Simulation summary

half-Heusler GdPdBi (at T = 300 K) was studied in r2SCAN+rVV10, where its lattice thermal conductivity equals 6.7 W/(m K), its isotopically pure lattice thermal conductivity equals 6.8 W/(m K), its lattice thermal conductivity in 100 nm grains equals 4.3 W/(m K), its lattice thermal diffusivity equals 4.1 mm²/s, its isochoric heat capacity equals 1.62 MJ/(m³ K) and its heat capacity weighted anharmonic linewidth percent of frequency equals 0.78.
Within HSE06+SOC, valence-band holes in chalcopyrite LiGaTe2 is found to have a highest power factor over relaxation time (300 K) of 6.0 ×10¹⁰ W/(m K² s), a highest power factor over relaxation time (600 K) of 20 ×10¹⁰ W/(m K² s) and a highest power factor over relaxation time (900 K) of 35 ×10¹⁰ W/(m K² s).
N-type conduction in cubic perovskite CsSnBr3 was studied in HSE06+SOC, where its Seebeck coefficient at 300 K (doping 1e+18 per cm³) equals -199 μV/K, its Seebeck coefficient at 300 K (doping 1e+19 per cm³) equals -93 μV/K and its Seebeck coefficient at 300 K (doping 1e+20 per cm³) equals -50 μV/K.
GaVF4 (No. 15) was studied in r2SCAN+U and HSE06, where its strongest infrared line equals 456 cm-1, its strongest infrared line's intensity equals 767 km/mol, its total infrared intensity equals 2646 km/mol and its highest polar longitudinal frequency equals 625 cm-1.
Rb4La3CeSe8 (R-3m) (at 300 K) was studied in r2SCAN+rVV10, where its frequency below which heat is carried in 100 nm grains (50%) equals 56 cm-1 and its frequency below which heat is carried in 100 nm grains (90%) equals 110 cm-1.
Within DFT (r2SCAN), Cu2ScO4 (No. 15) (at T = 300 K) is found to have a frequency below which heat is carried (50%) of 88 cm-1 and a frequency below which heat is carried (90%) of 200 cm-1.
N-type conduction in Ba2MgSbAs (No. 36) was studied in r2SCAN+SOC, where its Seebeck coefficient at 300 K (doping 1e+18 per cm³) equals -398 μV/K, its Seebeck coefficient at 300 K (doping 1e+19 per cm³) equals -208 μV/K, its Seebeck coefficient at 300 K (doping 1e+20 per cm³) equals -67 μV/K and its Seebeck coefficient at 300 K (doping 1e+21 per cm³) equals -31 μV/K.
Na3Ga(HPO4)(PO4)(OH) (No. 12) was studied in DFT (r2SCAN), where its isochoric specific heat at 298 K equals 0.791 J/(g K).
Within r2SCAN+SOC, n-type conduction in Sr7H12Br2 (No. 174) is found to have a Seebeck coefficient at 300 K (doping 1e+18 per cm³) of -664 μV/K, a Seebeck coefficient at 300 K (doping 1e+19 per cm³) of -466 μV/K, a Seebeck coefficient at 300 K (doping 1e+20 per cm³) of -274 μV/K and a Seebeck coefficient at 300 K (doping 1e+21 per cm³) of -119 μV/K.
Within DFT (r2SCAN), RhPS (No. 29) (remark: signs depend on the cell's orientation) is found to have an ions' part of the Pockels coefficient (r33) of -0.37 pm/V, an ions' part of the Pockels coefficient (r23) of 0.17 pm/V, an ions' part of the Pockels coefficient (r13) of -0.01 pm/V, an ions' part of the Pockels coefficient (r51) of -0.06 pm/V and an ions' part of the Pockels coefficient (r42) of -0.05 pm/V.
Within r2SCAN+rVV10 and r2SCAN, Sn4Se3S (No. 6) (remark: signs depend on the cell's orientation) is found to have a piezoelectric stress coefficient (e11) of -0.11 C/m², a piezoelectric stress coefficient (e12) of -0.05 C/m², a piezoelectric stress coefficient (e13) of 0.10 C/m², a piezoelectric stress coefficient (e15) of -0.02 C/m², a piezoelectric stress coefficient (e24) of 0.04 C/m² and a piezoelectric stress coefficient (e26) of -0.14 C/m².
Within r2SCAN+SOC, valence-band holes in Bi2SnSe4 (No. 166) (remark: The undoped crystal's own electrons and holes change the coefficient by 10 μV/K or more up to 10¹⁹ per cm³ at 300 K, up to 10²⁰ at 600 K and up to 10²⁰ at 900 K, and the second set's often at heavier doping and lower temperature too. Those values hang on the gap, and on giving electrons and holes the same relaxation time. r2SCAN usually makes a gap too narrow. HSE06 gives these bands a gap of 0.20 eV) is found to have a Seebeck coefficient at 600 K (doping 1e+18 per cm³) of 64 μV/K, a Seebeck coefficient at 600 K (doping 1e+19 per cm³) of 156 μV/K, a Seebeck coefficient at 600 K (doping 1e+20 per cm³) of 281 μV/K and a Seebeck coefficient at 600 K (doping 1e+21 per cm³) of 131 μV/K.